| Compound | Symmetry | Case | Theory | Remark | Enthalpy of solution from the pure element [eV] |
|---|---|---|---|---|---|
| FePd2Se2 | Ibam | single hafnium impurity atom | r2SCAN | it replaces Pd; with a chemical potential of -0.15 eV for the replaced atom | -2.31 |